Crystal & Space group & Functional & Density of states within about 0.2 eV of the Fermi level [states/eV per atom] \\
\hline
Sc₂GeSe & No. 156 & PBEsol & 0.572 \\